According to DFT-HSE06, Pt on Si's site next to S on Si's site in diamond cubic Si in Fd-3m (in its lowest form at each charge) (remark: the spin is unsure) has a lowest principal value of the elastic dipole (positive if it expands the crystal) (charge 0) of -5.9 eV, a middle principal value of the elastic dipole (positive if it expands the crystal) (charge 0) of -5.9 eV and a highest principal value of the elastic dipole (positive if it expands the crystal) (charge 0) of 3.1 eV.
At the DD-r2SCAN level, Ga-site Pd in CuAu-type In0.5Ga0.5As (an ordered alloy, in its lowest form at each charge) (remark: the spin is unsure; not checked against measurements) shows a lowest principal value of the elastic dipole (positive if it expands the crystal) (charge -1, Fermi level at the valence band top) of -6.0 eV, a middle principal value of the elastic dipole (positive if it expands the crystal) (charge -1, Fermi level at the valence band top) of 1.3 eV and a highest principal value of the elastic dipole (positive if it expands the crystal) (charge -1, Fermi level at the valence band top) of 1.3 eV.
According to DFT-HSE06, Hf-site Y neighboring Hf-site Ta in m-HfO2 (in its lowest form at each charge) (remark: the supercell may bias an open shell's anisotropy; not checked against measurements) has a lowest principal value of the elastic dipole (positive if it expands the crystal) (charge -1, Fermi level at the valence band top) of 4.0 eV, a middle principal value of the elastic dipole (positive if it expands the crystal) (charge -1, Fermi level at the valence band top) of 5.7 eV and a highest principal value of the elastic dipole (positive if it expands the crystal) (charge -1, Fermi level at the valence band top) of 9.8 eV.
At the DFT-HSE06 level, Sn-site Ni in rutile SnO2 in P42/mnm (in its lowest form at each charge) (remark: not checked against measurements) shows a lowest principal value of the elastic dipole (positive if it expands the crystal) (charge 0) of -16.8 eV, a middle principal value of the elastic dipole (positive if it expands the crystal) (charge 0) of -14.2 eV and a highest principal value of the elastic dipole (positive if it expands the crystal) (charge 0) of -11.6 eV.
At the DFT-HSE06 level, the H interstitial neighboring Al-site Mg in rhombohedral perovskite AlLaO3 (in its lowest form at each charge) (remark: rough, as the host's stress is far from linear; not checked against measurements) shows a lowest principal value of the elastic dipole (positive if it expands the crystal) (charge -2, Fermi level at the valence band top) of 6.1 eV, a middle principal value of the elastic dipole (positive if it expands the crystal) (charge -2, Fermi level at the valence band top) of 21.5 eV and a highest principal value of the elastic dipole (positive if it expands the crystal) (charge -2, Fermi level at the valence band top) of 30.2 eV.
According to DD-r2SCAN, N-site C neighboring Si-site Al in beta-Si3N4 in P63/m (in its lowest form at each charge) (remark: the pair may not be bound; the supercell may bias an open shell's anisotropy; not checked against measurements) has a lowest principal value of the elastic dipole (positive if it expands the crystal) (charge -1, Fermi level at the valence band top) of 11.3 eV, a middle principal value of the elastic dipole (positive if it expands the crystal) (charge -1, Fermi level at the valence band top) of 13.3 eV and a highest principal value of the elastic dipole (positive if it expands the crystal) (charge -1, Fermi level at the valence band top) of 18.0 eV.
At the DFT-HSE06 level, Al on C's site next to Sn on C's site in C in Fd-3m (in its lowest form at each charge) (remark: the pair may not be bound) shows a lowest principal value of the elastic dipole (positive if it expands the crystal) (charge -1, Fermi level at the valence band top) of 53.4 eV, a middle principal value of the elastic dipole (positive if it expands the crystal) (charge -1, Fermi level at the valence band top) of 75.3 eV and a highest principal value of the elastic dipole (positive if it expands the crystal) (charge -1, Fermi level at the valence band top) of 87.8 eV.
According to DD-r2SCAN, Zn-site Na neighboring Zn-site Cu in wurtzite ZnO (in its lowest form at each charge) (remark: not checked against measurements) has a lowest principal value of the elastic dipole (positive if it expands the crystal) (charge -1, Fermi level at the valence band top) of 2.9 eV, a middle principal value of the elastic dipole (positive if it expands the crystal) (charge -1, Fermi level at the valence band top) of 4.7 eV and a highest principal value of the elastic dipole (positive if it expands the crystal) (charge -1, Fermi level at the valence band top) of 4.8 eV.
According to DD-r2SCAN, a missing Al atom neighboring Al-site Zn in wurtzite AlN (in its lowest form at each charge) (remark: the spin is unsure; not checked against measurements) has a lowest principal value of the elastic dipole (positive if it expands the crystal) (charge 0) of 12.0 eV, a middle principal value of the elastic dipole (positive if it expands the crystal) (charge 0) of 13.6 eV and a highest principal value of the elastic dipole (positive if it expands the crystal) (charge 0) of 13.9 eV.
According to DD-r2SCAN, Zr-site Y neighboring Hf-site Ga in ordered Hf0.5Zr0.5O2 in Pc (an ordered alloy, in its lowest form at each charge) (remark: the pair may not be bound; not checked against measurements) has a lowest principal value of the elastic dipole (positive if it expands the crystal) (charge -2, Fermi level at the valence band top) of 4.6 eV, a middle principal value of the elastic dipole (positive if it expands the crystal) (charge -2, Fermi level at the valence band top) of 7.2 eV and a highest principal value of the elastic dipole (positive if it expands the crystal) (charge -2, Fermi level at the valence band top) of 16.3 eV.
According to DFT-r2SCAN, Al on In's site next to W on In's site in bixbyite In2O3 in Ia-3 (in its lowest form at each charge) (remark: not checked against measurements) has a lowest principal value of the elastic dipole (positive if it expands the crystal) (charge +3, Fermi level at the valence band top) of -11.4 eV, a middle principal value of the elastic dipole (positive if it expands the crystal) (charge +3, Fermi level at the valence band top) of -10.5 eV and a highest principal value of the elastic dipole (positive if it expands the crystal) (charge +3, Fermi level at the valence band top) of -9.7 eV.
According to DFT-HSE06, Ga-site Mn neighboring Ga-site Ge in wurtzite GaN in P63mc (in its lowest form at each charge) (remark: not checked against measurements) has a lowest principal value of the elastic dipole (positive if it expands the crystal) (charge 0) of 2.9 eV, a middle principal value of the elastic dipole (positive if it expands the crystal) (charge 0) of 3.3 eV and a highest principal value of the elastic dipole (positive if it expands the crystal) (charge 0) of 4.4 eV.
According to DFT-HSE06, the H interstitial neighboring Si-site Zr in quartz (SiO2) in P3221 (in its lowest form at each charge) (remark: not checked against measurements) has a lowest principal value of the elastic dipole (positive if it expands the crystal) (charge -1, Fermi level at the valence band top) of 1.8 eV, a middle principal value of the elastic dipole (positive if it expands the crystal) (charge -1, Fermi level at the valence band top) of 6.0 eV and a highest principal value of the elastic dipole (positive if it expands the crystal) (charge -1, Fermi level at the valence band top) of 10.1 eV.
At the DD-r2SCAN level, a missing Cd atom neighboring Cd-site Na in zinc-blende CdTe in F-43m (in its lowest form at each charge) (remark: not checked against measurements) shows a lowest principal value of the elastic dipole (positive if it expands the crystal) (charge -1, Fermi level at the valence band top) of -9.5 eV, a middle principal value of the elastic dipole (positive if it expands the crystal) (charge -1, Fermi level at the valence band top) of -2.7 eV and a highest principal value of the elastic dipole (positive if it expands the crystal) (charge -1, Fermi level at the valence band top) of -1.8 eV.
According to DFT-r2SCAN, Al-site Hf neighboring O-site C in α-Al2O3 (in its lowest form at each charge) (remark: the supercell may bias an open shell's anisotropy; not checked against measurements) has a lowest principal value of the elastic dipole (positive if it expands the crystal) (charge 0) of 19.1 eV, a middle principal value of the elastic dipole (positive if it expands the crystal) (charge 0) of 25.0 eV and a highest principal value of the elastic dipole (positive if it expands the crystal) (charge 0) of 29.2 eV.
According to DFT-HSE06, Si-site P neighboring Si-site P in sinoite (Si2N2O) (in its lowest form at each charge) (remark: not checked against measurements) has a lowest principal value of the elastic dipole (positive if it expands the crystal) (charge 0) of -11.0 eV, a middle principal value of the elastic dipole (positive if it expands the crystal) (charge 0) of -3.9 eV and a highest principal value of the elastic dipole (positive if it expands the crystal) (charge 0) of 8.3 eV.